DFT results

compound & space group & case & theory & result \\
\hline
HfZr & P-6m2 & (11-20) surface, 4.8 Å film & GGA-PBE & electronic DOS in a window of about ±0.2 eV centered on the Fermi energy 1.312 states/eV per atom \\
Al2SSe & - & 2D sheet & HSE06+D3(BJ) & theoretical band gap 2.83 eV \\
AlMg5Sr3Sb6 & P31m & middle dopant–dopant configuration & MACE-MPA-0+D3(BJ) (machine-learned potential) & energy of the pair relative to the two isolated defects 0.353 eV \\
Zn5MgS3Te3 & Pm & - & HSE & theoretical largest spacing between adjacent energy levels near the Fermi level 1.735 eV; theoretical E_LUMO − E_HOMO 1.735 eV \\
In8AgNi3 & P422 & - & r²SCAN & electronic DOS in a window of about ±0.4 eV centered on the Fermi energy 0.459 states/eV per atom; excess enthalpy over a mechanical mixture of I4/mcm AgIn2 and I4/mcm NiIn2 22.74 meV per atom \\
BeZnO2 & Cm & - & GGA-PBE & highest phonon frequency at q = 0 for the cell used in the calculation 749.9 cm^-1; excess enthalpy over a mechanical mixture of P63mc BeO and P63mc ZnO 49.96 meV per atom \\
AlIn3Ga2As6 & P1 & - & GGA-PBEsol & mean atomic volume 25.3 Å³/atom \\
InGaN2 & P3m1 & - & GGA-PBE & unit cell dimension a 3.398 Å; lattice constant c 16.69 Å \\